{"compound": "AlN", "space_group": "P63mc, hexagonal", "system": "periodically ordered alloy containing 1 Sc_Al per 6 Al lattice sites, hexagonal wurtzite, P31m-symmetric Al5ScN6 cell with no net charge, shear deformation in the (10-10)[-12-10] system, otherwise stress-free", "method": "HSE06 on r²SCAN geometries", "remark": "not checked against measurements; earlier instabilities weren't tested", "ideal shear strength (estimated at r2SCAN's peak strain) [GPa]": 14.2}
{"compound": "cubic CaF2", "space_group": "Fm-3m, cubic", "system": "fluorite structure, (001)[110] shear, other stress components relaxed", "method": "HSE06 on r²SCAN geometries", "remark": "the same calculation in r2SCAN missed its lab check; in r2SCAN an instability sets in before the peak", "ideal shear strength (estimated at r2SCAN's peak strain) [GPa]": 5.50}
{"compound": "W", "space_group": "Im-3m", "system": "in shear on (112) along [-1-11], other stresses relaxed", "method": "RPBE", "remark": "the same calculation in r2SCAN missed its lab check", "ideal shear strength (first peak of the true stress) [GPa]": 16.7}
{"compound": "tetragonal MoSi2", "space_group": "I4/mmm, tetragonal", "system": "C11b structure, (010)[100] shear, all other stress components relaxed", "method": "RPBE", "remark": "the same calculation in r2SCAN missed its lab check; in r2SCAN an instability sets in before the peak", "ideal shear strength (first peak of the true stress) [GPa]": 31.7}
{"compound": "Si", "space_group": "Fd-3m, cubic", "system": "periodically ordered alloy containing 1 B_Si per 16 Si lattice sites, cell formula Si15B, SG F-43m, charge 0, shear plane (111), shear direction [11-2], other σij = 0", "method": "r²SCAN", "remark": "not checked against measurements; earlier instabilities weren't tested", "ideal shear strength (first peak of the true stress) [GPa]": 9.64, "engineering shear strain at the peak stress [%]": 35, "change in the ideal shear strength from the pure host's [%]": 1.9}
{"compound": "cubic Nb", "space_group": "Im-3m, cubic", "system": "pure shear stress on the (123) plane in the [11-1] direction", "method": "RPBE", "remark": "the same calculation in r2SCAN missed its lab check", "ideal shear strength (first peak of the true stress) [GPa]": 8.68}
{"compound": "rhombohedral Al2O3", "space_group": "R-3c, rhombohedral", "system": "corundum phase, relaxed shear deformation on the (0001) plane in the [-1100] direction", "method": "GGA-PBEsol", "remark": "the same calculation in r2SCAN missed its lab check; in r2SCAN an instability sets in before the peak", "ideal shear strength (first peak of the true stress) [GPa]": 22.9}
{"compound": "cubic HfN", "space_group": "Fm-3m, cubic", "system": "pure shear stress on the (001) plane in the [110] direction", "method": "r²SCAN", "remark": "this method missed its lab check", "ideal shear strength (first peak of the true stress) [GPa]": 30.8, "ratio of the ideal strength to the shear modulus": 0.231}
{"compound": "cubic C", "space_group": "Fd-3m, cubic", "system": "(111)[11-2] shear with a fixed superimposed hydrostatic pressure of 4 GPa, other stresses relaxed to their hydrostatic values, stress and strain in excess of the hydrostatic preload", "method": "HSE06 on r²SCAN geometries", "remark": "not checked against measurements", "ideal shear strength (estimated at r2SCAN's peak strain) [GPa]": 105.5}
{"compound": "WC", "space_group": "P-6m2", "system": "WC-type structure, in shear on (0001) along [1-100], other stresses relaxed", "method": "RPBE", "remark": "the same calculation in r2SCAN missed its lab check", "ideal shear strength (first peak of the true stress) [GPa]": 33.0}
{"compound": "cubic AlRu", "space_group": "Pm-3m, cubic", "system": "(110)[001] shear with a fixed superimposed hydrostatic pressure of 4 GPa, other stresses relaxed to their hydrostatic values, stress and strain in excess of the hydrostatic preload", "method": "RPBE", "remark": "not checked against measurements; in r2SCAN an instability sets in before the peak", "ideal shear strength (first peak of the true stress) [GPa]": 17.5, "engineering shear strain at the peak stress [%]": 22.7}
{"compound": "cubic Al2Au", "space_group": "Fm-3m, cubic", "system": "fluorite structure, (001)[100] shear, other stress components relaxed", "method": "RPBE", "remark": "the same calculation in r2SCAN missed its lab check; the structure may change to another form before the highest stress", "ideal shear strength (first peak of the true stress) [GPa]": 4.09}
{"compound": "Ge", "space_group": "Fd-3m", "system": "under a constant hydrostatic pressure of 4 GPa, in shear on (111) along [11-2], other stresses relaxed, stress and strain counted from the hydrostatic state", "method": "GGA-PBEsol", "remark": "not checked against measurements", "ideal shear strength (first peak of the true stress) [GPa]": 4.47, "engineering shear strain at the peak stress [%]": 21}
{"compound": "cubic CeO2", "space_group": "Fm-3m, cubic", "system": "fluorite structure, (001)[110] shear, other stress components relaxed", "method": "GGA-PBEsol", "remark": "the same calculation in r2SCAN missed its lab check; in r2SCAN an instability sets in before the peak", "ideal shear strength (first peak of the true stress) [GPa]": 11.1}
{"compound": "cubic Mo", "space_group": "Im-3m, cubic", "system": "pure shear stress on the (001) plane in the [100] direction", "method": "RPBE", "remark": "the same calculation in r2SCAN missed its lab check", "ideal shear strength (first peak of the true stress) [GPa]": 20.0}
{"compound": "GaN", "space_group": "P63mc, hexagonal", "system": "periodically ordered alloy containing 1 Sc_Ga per 2 Ga lattice sites, B4 (wurtzite) lattice, electrically neutral P3m1 cell of GaScN2, layered ordering with all-Sc (0001) planes, [-12-10] shear deformation on (10-10), all other stresses held at zero", "method": "GGA-PBEsol", "remark": "not checked against measurements; earlier instabilities weren't tested", "ideal shear strength (first peak of the true stress) [GPa]": 7.60, "engineering shear strain at the peak stress [%]": 17.5, "change in the ideal shear strength from the pure host's [%]": -60.4}
{"compound": "cubic AsGa", "space_group": "F-43m, cubic", "system": "(111)[11-2] shear with a fixed superimposed hydrostatic pressure of 4 GPa, other stresses relaxed to their hydrostatic values, stress and strain in excess of the hydrostatic preload", "method": "GGA-PBEsol", "remark": "not checked against measurements", "ideal shear strength (first peak of the true stress) [GPa]": 4.57, "engineering shear strain at the peak stress [%]": 24.5}
{"compound": "Ga2O3", "space_group": "C2/m", "system": "β-gallia-type structure, axes b < c < a, β = 104°, in shear on (100) along [011], other stresses relaxed", "method": "HSE06 on r²SCAN geometries", "remark": "the same calculation in r2SCAN missed its lab check", "ideal shear strength (estimated at r2SCAN's peak strain) [GPa]": 17.5}
{"compound": "TaN", "space_group": "Fm-3m", "system": "in shear on (111) along [11-2], other stresses relaxed", "method": "GGA-PBEsol", "remark": "the same calculation in r2SCAN missed its lab check; in r2SCAN the structure is unstable, or nearly so, even before it's strained; earlier instabilities weren't tested", "ideal shear strength (first peak of the true stress) [GPa]": 10.7}
{"compound": "Ir", "space_group": "Fm-3m", "system": "in shear on (001) along [100], other stresses relaxed", "method": "RPBE", "remark": "the same calculation in r2SCAN missed its lab check; in r2SCAN an instability sets in before the peak", "ideal shear strength (first peak of the true stress) [GPa]": 24.0}
{"compound": "NiAl", "space_group": "Pm-3m", "system": "in shear on (110) along [001], other stresses relaxed", "method": "GGA-PBEsol", "remark": "the same calculation in r2SCAN missed its lab check; in r2SCAN an instability sets in before the peak", "ideal shear strength (first peak of the true stress) [GPa]": 17.0}
{"compound": "cubic Cu", "space_group": "Fm-3m, cubic", "system": "(111)[11-2] shear superimposed on a constant hydrostatic tensile stress of 2 GPa, other stress components relaxed, stress and strain relative to the hydrostatic state", "method": "GGA-PBEsol", "remark": "not checked against measurements", "ideal shear strength (first peak of the true stress) [GPa]": 2.41, "engineering shear strain at the peak stress [%]": 14}
{"compound": "rhombohedral LiO3Ta", "space_group": "R3c, rhombohedral", "system": "LiNbO3-type phase, under pure shear stress on (0001) along [2-1-10]", "method": "GGA-PBEsol", "remark": "the same calculation in r2SCAN missed its lab check", "ideal shear strength (first peak of the true stress) [GPa]": 9.23}
{"compound": "cubic Rh", "space_group": "Fm-3m, cubic", "system": "pure shear stress on the (111) plane in the [1-10] direction", "method": "RPBE", "remark": "the same calculation in r2SCAN missed its lab check", "ideal shear strength (first peak of the true stress) [GPa]": 12.7}
{"compound": "rhombohedral LiNbO3", "space_group": "R3c, rhombohedral", "system": "LiNbO3-type phase, under pure shear stress on (0001) along [1-100]", "method": "RPBE", "remark": "the same calculation in r2SCAN missed its lab check", "ideal shear strength (first peak of the true stress) [GPa]": 2.30}
{"compound": "cubic NZr", "space_group": "Fm-3m, cubic", "system": "pure shear stress on the (111) plane in the [11-2] direction", "method": "RPBE", "remark": "the same calculation in r2SCAN missed its lab check; in r2SCAN an instability sets in before the peak", "ideal shear strength (first peak of the true stress) [GPa]": 35.9}